## IrWO4 (Cmmm, #65), (010)-oriented surface, film 13.4 angstroms in thickness
LDA results
electronic density of states near the Fermi level (within about 0.2 eV): 0.339 states/eV per atom